Calculated properties

Crystal	Symmetry	Functional	Lattice constant a [Å]	b [Å]	c-axis lattice parameter [Å]
Pb2CoF6	Cmce	PBE+U	17.14	5.881	5.871